{"compound": "Hf5S8Se2", "system": "neutral selenium-on-sulfur antisite defect (SeS) (site 2 of 4) in a sheet, 30-atom cell", "method": "DFT (PBEsol)", "CBM depth below vacuum [eV]": 5.16}
{"compound": "indium aluminum arsenide In5Al2As7", "space_group": "No. 119", "system": "neutral vacant arsenic site (VAs) (site 3 of 4), 28-atom cell, from the pure elements", "method": "DFT (PBEsol)", "E_f [eV]": 2.67}